How well do first-principles methods describe Li2Cr2O7·2H2O (C2/c)?

Density: calculated: r²SCAN 2.44 g/cm³ | experiment: 2.32 g/cm³ (single crystal, X-ray density, X-ray diffraction); 2.27 g/cm³ (single crystal, direct density measurement)